Simulation summary

| compound | system | method | remark | average bond length between the Sc adatom and the host atoms [angstrom] | ⟨r⟩ of the Sc–host bonds with Sc embedded in the topmost layer [angstrom] |
|---|---|---|---|---|---|
| clean (11-20) face of GaN | reaction Sc (adatom) + Ga (top layer) → Sc (top layer) + Ga (adatom) (incorporation of an adatom), 1.14 nm² simulation cell | r²SCAN+rVV10 | includes a rearrangement of the surface | 2.20 | 2.04 |